ZrHfO4 (Pc, No. 7), Cu on the Hf site, M_tot = 3 μ_B at q = +2, M_tot = 4 μ_B at q = +1, metastable state at q = +1; HISS (remark: the same atoms are lower as another defect; one charge is never the lowest (negative U); such values missed their lab check); relaxation energy in charge state +2, from the equilibrium geometry of charge state +1: 1.30 eV; Huang–Rhys S of the final charge state +2 after a vertical transition at the geometry of charge state +1: 34; effective phonon energy ħΩ in charge state +2, along the +2/+1 configuration coordinate: 34 meV; relaxation energy in charge state +1, from the equilibrium geometry of charge state +2: 1.36 eV; Huang–Rhys S of the final charge state +1 after a vertical transition at the geometry of charge state +2: 39; effective phonon energy ħΩ in charge state +1, along the +2/+1 configuration coordinate: 30 meV